Crystal; System; Method; Remark; Result
amorphous InGaZnO4 with a low mass density of 5.53 g cm⁻³; "Ga atom (neighbours O at 1.77, 1.86, 1.86 and 1.88 Å; nearest metal Ga at 3.02 Å), defect-free, quenched sample 7"; HSE06 ΔSCF on r²SCAN geometries; "not checked against measurements; a learned potential made the glass"; ΔEB(Ga 2p) with respect to the pristine-film Ga average -0.18 eV
monoclinic Ga2O3; silicon at the gallium position (Si_Ga), charge +1, on the Ga site with 4 O at 1.84 to 1.87 Å, atom: Ga with 4 O at 1.83 to 1.89 Å, 3.0 Å from the defect; r²SCAN ΔSCF; such values missed their lab check, which had only other elements; "Ga 2p XPS chemical shift vs. the equivalent site in the defect-free crystal 0.57 eV; Ga 2p BE shift referenced to the mean over Ga sites in the pristine host 0.61 eV; initial-state component of the gallium 2p XPS chemical shift, referenced to the same crystallographic site in the defect-free host 0.54 eV; screening contribution to the Ga 2p binding-energy shift with respect to the corresponding site in the pristine crystal 0.03 eV"